[rev-vdW-DF2] the reaction Cu(iPr-amd)* + H* → Cu* + HiPr-amd* on Al-terminated θ-CuAl2(001) precovered with 16.4 H per nm², 1.83 nm² cell, HiPr-amd: N,N'-diisopropylacetamidine, iPr-amd: N,N'-diisopropylacetamidinate (remark: this method missed its lab check on clean surfaces' barriers; the barrier may be too high, as the path starts above the reactants' lowest state; the surface itself rearranges; the layer rearranges into a higher form than its reference, and a lower one may exist; may include a further rebuilding of the surface; the clean surface's value is doubtful; the barrier may be too low, as DFT didn't follow the whole path; the clean surface's cell may differ in width): E_TS(covered) − E_TS(clean), both relative to the gas phase = 1.06 eV
[HSE06 on r²SCAN geometries] carbon (space group Fd-3m), Na interstitial at the 90° Shockley partial dislocation, Burgers vector 1/6⟨112⟩, line along ⟨110⟩, glide plane (111), core structure: glide set, with the double-period reconstruction, one defect per 10.1 Å of line (remark: not checked against measurements): (0/-1) transition level above the bulk valence band maximum for the defect in bulk material = 4.44 eV
[rev-vdW-DF2] an adlayer of CH2CHCH2 on Ir(100), 1.19 nm² cell (remark: at best metastable in rev-vdW-DF2; a forced packing, past saturation): average formation energy per adsorbate with respect to CH4 and H2 gases, 5.9 adsorbates/nm² = 2.27 eV
[RPBE on r²SCAN geometries] TaSi2 (space group P6222), Fe on Si's site (remark: not checked against measurements): dissolution energy of Fe with elemental bulk Fe and Si as reference states = 1.02 eV
[rev-vdW-DF2] Al(CH3)Cl2(ads) → Al(CH3)Cl(ads) + Cl(ads) on Al-terminated NiAl(100) (remark: this method puts whole depositions too far uphill): Δ_rE for separately adsorbed species = 0.03 eV
[PBEsol] InGaZnO4 (amorphous, surface OH: 6.9 nm⁻²), band of the antisymmetric deformation of CH3 bonded to C (6 modes per cell) at the reacting site before the step O-SiH2(NHtBu)* + H2O → O-SiH2(OH)* + tBuNH2 (earlier: SiH2(NHtBu)2 binds at O-H and loses NHtBu as tBuNH2), simulation cell of 1.2 nm² (remark: not checked against measurements; one small patch, and a learned potential made the glass): infrared intensity per cell for polarization perpendicular to the surface = 12 km/mol
[PBEsol on r²SCAN geometries] ruthenium monosilicide (space group Pm-3m), Li diffusion via vacancies, substitutional on the Si site, paired with V_Si (remark: not checked against measurements; activation energies built on it missed their lab check): migration energy for three-dimensional diffusion = 2.25 eV, energy of the highest solute–vacancy exchange transition state above the lowest-energy solute–vacancy pair = 2.25 eV
[HSE06 ΔSCF on r²SCAN+rVV10 geometries] bare Ge(100) slab with p(2×2) dimer buckling, C atom (bonded to H and 2 C, and to Ge of the surface) of intact adsorbed MgCp2, surface concentration Γ = 0.78 nm⁻² (remark: not checked against measurements; partly dissociated, with a bond stretched by over 18%): shift in carbon 1s binding energy from that of carbon bonded to H, 2 C and Mg in gaseous bis(cyclopentadienyl)magnesium = -0.73 eV